First-principles data

## TiMn2B4 [Immm]
PBEsol results
largest atomic moment: 1.77 μB
magnetisation: 0.76 T
size of the spin polarisation at Fermi level: 20 %
lead of parallel spins over the best other order: 4 meV per magnetic atom

## TiWB2 [Amm2, No. 38]
r2SCAN results
remark: −1.57 eV on another face
adsorption energy of F by r2SCAN: -2.576 eV

## BiCu8In7Se8S8 [C2, No. 5]
r2SCANh results
volume: 23 Å³/atom

## Nb2Ni3Ga [P6_3/mmc, No. 194], (0001) surface plane
the study of adsorption in the RPA (on RPBE's orbitals and structures) results
energy of CO on one atom less that at its best other site, in the RPA: 0.23 eV

## Mg8Sc15AlO32 [R-3m, No. 166]
PBE0 results
density: 3.55 g/cm³
energy above competing phases: 45 meV/atom

## La3Tl [Pm-3m, No. 221], (111) surface plane
r2SCAN results
work function: 3.1 eV

## InGa2P3 [Cc, No. 9]
HSE06 results
calculated least direct gap: 2.18 eV

## Zr3GaC [Cmcm, No. 63], (130) surface plane
r2SCAN results
work function: 3.8 eV

## Na2MnGeO4 [Pc, No. 7]
r2SCAN+U results
magnetic moment: 0.0 μB/atom

## Hf3ZrN2 [Pm, No. 6], (10-2) surface plane
r2SCAN results
surface energy: 2.1 J/m2

## Li2TeS3 [P2_1/c, No. 14]
r2SCAN+rVV10 results
density: 3.28 g/cm³
energy above competing phases: -53 meV/atom
cohesive energy: 3.30 eV/atom

## Cu2PS4 [I-4, No. 82], (100) surface plane
r2SCAN results
surface energy: 0.4 J/m2

## Sn2WO5 [P21/c], interstitial Se
the study of a defect in HSE06 (with r2SCAN+rVV10's lattice and size correction) results
defect's donor level by HSE06, below the conduction-band bottom: 1.76 eV
defect's acceptor level by HSE06, above the valence-band top: 2.44 eV
defect's deepest level by HSE06, from the nearer band edge: 1.15 eV

## Zr3C2 [R-3m, No. 166], (0001) surface plane
the study of adsorption in HSE06+D4 (starting from r2SCAN's structures) results
adsorption energy of H by HSE06+D4: -1.42 eV
adsorption energy of Cl by HSE06+D4: -3.21 eV
adsorption energy of H less that of Cl by HSE06+D4: 1.79 eV

## Nb4GaGeC2 [P-6m2]
r2SCAN results
density: 7.75 g/cm³
energy above competing phases: 16 meV/atom
cohesive energy: 6.54 eV/atom
states at Fermi level: 0.34 per eV per atom

## RbPtSi [Pnma, No. 62]
r2SCAN results
formation energy: -0.4 eV/atom

## strontium tellurate [Pbcn, No. 60]
DD-r2SCANH with spin-orbit coupling results
excess of the least direct gap over the band gap by DD-r2SCANH: 0.02 eV

## CdSb2 [I4_122, No. 98], interstitial Zn
a hydrogen-like model (on r2SCAN+rVV10's band mass) results
remark: a hydrogen-like estimate
defect's donor level, below the conduction-band bottom: 0.00 eV
defect's deepest level, from the nearer band edge: 0.02 eV

## HoFeCo [Imma, No. 74]
r2SCAN results
volume: 16 Å³/atom

## TiCo5 [Cmmm, No. 65], (131) surface plane
r2SCAN results
surface energy: 2.4 J/m2

## Hf4CN3 [R-3m, No. 166]
r2SCAN+rVV10 results
magnetic moment: 0.0 μB/atom

## Nd3BiTe2 [Cmmm]
r2SCAN+rVV10 results
bulk modulus: 62 GPa

## Sc2GeO5 [C2/c, No. 15], substitutional Ca impurity at the Sc site
the study of a defect in HSE06 (with r2SCAN's lattice and size correction) results
defect's donor level by HSE06, below the conduction-band bottom: 5.50 eV
defect's acceptor level by HSE06, above the valence-band top: 0.88 eV
defect's deepest level by HSE06, from the nearer band edge: 0.88 eV

## Hf2TiN [R-3m, No. 166]
r2SCAN results
volume: 16 Å³/atom

## manganese ditelluride [Pnnm, No. 58]
r2SCAN results
shear modulus: 22 GPa
Young's modulus: 56 GPa

## HgBeTe2 [I-42d], pair: Be Hg
a learned potential, in random cells that it relaxed and DFT didn't results
ordering energy by a learned potential, in cells that it relaxed and DFT didn't: 35 meV per atom

## Li4Sn3Se8 [R-3m]
DD-r2SCANH with spin-orbit coupling results
calculated band gap: 1.3 eV

## Ti6ON2 [Pnnm, No. 58]
r2SCAN results
shear modulus: 117 GPa
Young's modulus: 295 GPa

## BaAl4 [I4/mmm, No. 139], (100) surface plane
PBEsol results
surface energy: 0.9 J/m2

## NiGeTeO6 [P4_2nm, No. 102]
r2SCAN+U+rVV10 results
calculated least direct gap: 1.81 eV

## Cs2Mg3SnP4 [Cm, No. 8]
the study of doping limits (r2SCAN, against HSE06's band edges) results
n-type doping limit below the conduction-band bottom: -0.47 eV
p-type doping limit above the valence-band top: 0.61 eV

## SiO2 [C2/m], interstitial Li
r2SCAN results
binding energy of one added Li atom: -1.24 eV
voltage for one added Li atom: -1.24 V
volume that one added Li atom takes up: -9.9 Å³
change of the cell's net moment with one Li atom added: 1 μB